We ran HSE06 on CsRb3Cu2Sn2 (Pm) (+0.5% biaxial strain in the (010) plane) and found that its density of states within about 0.2 eV of the Fermi level is 0.491 states/eV per atom.

When In3IrO (R-3c) is calculated with r2SCAN, the density of states within about 0.2 eV of the Fermi level is 0.258 states/eV per atom.